With r²SCAN, we obtain for tetragonal Mg2NBr in P4/nmm a ρ_calc of 3.34 g/cm³ and a crystal binding energy relative to isolated atoms of 3.45 eV atom⁻¹.
With r²SCAN, we obtain for Ca4Fe3O9 in Cm a ρ_calc of 4.12 g/cm³, a decomposition energy (negative if stable) of 44 meV per atom, a crystal binding energy relative to isolated atoms of 5.43 eV atom⁻¹ and a total DOS at the Fermi energy of 0.05 per eV per atom.
With PBE, we obtain for tetragonal Ir2CeSi in I4_1/amd a calculated bandgap energy of 0.00 eV.
With r2SCAN+rVV10, we obtain for rhombohedral KLiN2O6 in R-3 a modulus of rigidity of 14 GPa and an elastic modulus (E) of 37 GPa.
Calculations on Ba2FeTaO6 in Fm-3m with r2SCAN+U yield a max. atomic moment of 4.05 μ_B, a magnetization of 0.00 T and an energy change from FM to the most stable non-FM ordering of -22 meV per magnetic atom.
With r²SCAN, we obtain for orthorhombic FeMnKSe3 in C222_1 a volume per atom of 27.1 Å³/atom.
Calculations on Sc2ZrSi2 in P4/mbm with r²SCAN yield a volume per atom of 19.2 Å³/atom.
Calculations on hexagonal BeNi4As in P-6 with r²SCAN yield a magnetic moment of 0.00 μB/atom.